Calculated properties

When Ag5RhPt2 in P3m1, No. 156 is calculated with MACE-MPA-0 (machine-learned potential), the min. optical phonon freq. at Γ (imag. as negative) is 21.50 cm-1.

When Sn6SSe3Te2 in P3m1, No. 156 (at the lattice parameters of Ge6SSe3Te2) is calculated with HSE06 hybrid DFT, the calculated band gap E_g is 0.00 eV.

When Mn4FeRu3Ni4Sn4 in P-43m, No. 215 is calculated with HSE06 hybrid DFT, the net magnetization is 1.30 μB per atom.

When Zn4HgSeTe4 in P1, No. 1 (+2.4% biaxial strain in (001), no Poisson relaxation) is calculated with r2SCAN0, the calculated band gap E_g is 2.21 eV.

When AgLi2IrH6 in P-3m1 (+1% biaxial strain in the (0001) plane, other dimensions held) is calculated with DFT-LDA, the calculated band gap E_g is 1.84 eV.

When hexagonal ZnIn2S4 in P-3m1, No. 164 is calculated with MGGAC, the conduction-band effective mass is 0.31 m_0.

We ran DFT (PBEsol) on B2SbAs in Cm (Cm order with 50% unlike pairs) and found that its ΔE_f is 0.22 eV/atom.

When PtCu5Co4 in P3m1 is calculated with MACE-MPA-0 (machine-learned potential), the min. optical phonon freq. at Γ (imag. as negative) is 30.36 cm-1.

When PtS2 in P63mc, No. 186 (at the lattice parameters of PbS2) is calculated with rev-vdW-DF2, the direction-averaged hole mass m_h (harmonic mean) is 1.030 m_0, the single-crystal elastic constant C11 is 101.1 GPa, the single-crystal elastic constant C12 is -0.08 GPa, the single-crystal elastic constant C13 is -5.90 GPa and the single-crystal elastic constant C33 is -1.35 GPa.

We ran r2SCAN meta-GGA on SrPtP6 in C2/m, No. 12 and found that its volume per atom is 21.8 A^3/atom.

We ran DFT (PBEsol) on Sr4Al5Sn in Amm2, No. 38 and found that its ΔE_f is -0.27 eV/atom.

We ran rev-vdW-DF2 on WTa2S4Se2 in P-6m2 (-4.5% biaxial strain in the (0001) plane, other dimensions held) and found that its average DOS within approximately ±0.2 eV of the Fermi level is 0.550 states/eV per atom, its strain-induced change in total energy is 68.46 meV/atom and its average of the two in-plane principal stresses (tension taken as positive) is -13.15 GPa.

We ran r2SCAN meta-GGA on AgCuAuI2Br2 in Ama2, No. 40 and found that its density is 5.979 g/cc, its nearest-neighbor distance averaged over all atoms is 2.582 Å, its unit-cell parameter a is 8.199 Å, its unit cell dimension b is 8.547 Å and its unit-cell parameter c is 12.40 Å.

We ran optB88-vdW on PbZrO3 in Amm2, No. 38 (strained +4.5% in shear between [100] and [010]) and found that its conduction-band effective mass is 0.36 m_0.

When RuAu7 in Fm-3m, No. 225 (at the lattice parameters of RuIr7) is calculated with WC, the net magnetization is 0.00 μB per atom.

We ran PET-OMAD-S (machine-learned potential) on CaZnSi in P63/mmc, No. 194 ((0001) biaxial strain, ε = -2.25%) and found that its strain-induced change in total energy is 9.552 meV/atom and its average of the two in-plane principal stresses (tension taken as positive) is -3.359 GPa.